| compound | space group | system | functional | remark | result |
|---|---|---|---|---|---|
| BiSb2GaSe6 | - | Cd_{Ga} in a sheet, sublattice concentration 1/4 | r²SCAN | doubtful | net spin magnetic moment per cell 0.498 μB; maximum spin magnetic moment on a single atom 0.043 μB |
| orthorhombic Pb3O4 | Pbam | Ir_{Pb} (site 1 of 2), sublattice concentration 1/12 | PBEsol | - | net spin magnetic moment per cell 1 μB; maximum spin magnetic moment on a single atom 0.459 μB |
| fergusonite LuTaO4 | C2/c | Al_{Ta}, sublattice concentration 1/4 | r²SCAN | - | net spin magnetic moment per cell 2 μB; maximum spin magnetic moment on a single atom 0.647 μB |
| cubic CaPd3Ti4O12 | Im-3 | substitutional vanadium on the Ti site, sublattice concentration 1/8 | mBJ | - | net spin magnetic moment per cell 1 μB; maximum spin magnetic moment on a single atom 1.094 μB |
| LiNbO3 | Pm | Hf substituting for Nb, 1 in 6 | PBEsol | doubtful: the moment doesn't fit the electron count, so bands are partly filled on this k-mesh | net spin magnetic moment per cell 0.534 μB; maximum spin magnetic moment on a single atom 0.102 μB |
| columbite-type SnO2 | - | Cd_{Sn}, sublattice concentration 1/8 | r²SCAN | - | net spin magnetic moment per cell 2 μB; maximum spin magnetic moment on a single atom 0.274 μB |
| 1T-PtS2 | - | Co_{Pt}, Co doping level: 16.7% | HSE06 | doubtful | net spin magnetic moment per cell 0.223 μB; maximum spin magnetic moment on a single atom 0.023 μB |
| monoclinic NaLi2LaBi2 | C2/m | neutral V_{Bi}, supercell size: 24 atoms | DD-PBE0 | doubtful | net spin magnetic moment per cell 0.250 μB; maximum spin magnetic moment on a single atom 0.021 μB |
| orthorhombic SrY2O4 | Cmcm | Na_{Sr}, Na doping level: 10% | PBEsol | - | net spin magnetic moment per cell 0.947 μB; maximum spin magnetic moment on a single atom 0.048 μB |
| orthorhombic Zn2SiO5 | Imm2 | Ga_{Si}, sublattice concentration 1/4 | LDA | doubtful: the moment doesn't fit the electron count, so bands are partly filled on this k-mesh | net spin magnetic moment per cell 0.599 μB; maximum spin magnetic moment on a single atom 0.238 μB |
| KDP-type H6AsNO4 | - | C_{N}, sublattice concentration 1/4 | r²SCAN | - | net spin magnetic moment per cell 1 μB |
| CoC4N2H4Cl2 | - | Si_{C} in a sheet, sublattice concentration 1/8 | PBEsol | doubtful: the cell isn't fully relaxed | net spin magnetic moment per cell 2 μB; maximum spin magnetic moment on a single atom 0.873 μB |
| rhombohedral KYIn2Cl6 | R3 | neutral V_{Cl} (site 2 of 2), supercell size: 30 atoms | r²SCAN | - | net spin magnetic moment per cell 1 μB; maximum spin magnetic moment on a single atom 0.159 μB |
| rhombohedral Mg2InCr3S8 | R-3m | Cl_{S} (next to 3 Cr and 1 Mg), sublattice concentration 1/16 | r2SCAN+rVV10 | not the ground state | net spin magnetic moment per cell 19 μB; maximum spin magnetic moment on a single atom 3.138 μB |
| YSc5AlN7 | Cm | neutral Sc vacancy (site 3 of 5), 42-atom cell | r2SCAN+D3(BJ)-ATM | doubtful: the moment doesn't fit the electron count, so bands are partly filled on this k-mesh | net spin magnetic moment per cell 1.31 μB; maximum spin magnetic moment on a single atom 0.622 μB |
| columbite TiO2 | - | As_{O}, sublattice concentration 1/32 | r²SCAN | - | net spin magnetic moment per cell 1 μB; maximum spin magnetic moment on a single atom 0.347 μB |